Ti$_3$MoC$_3$N in R3m, rhombohedral, (10$\bar{1}$0) plane strained biaxially by -1.5%; r2SCAN; strain normal to the (10-10) plane 0.869 %
Zr4Ni5Au3Sn4 in P-43m; HSE06; calculated band gap 0.00 eV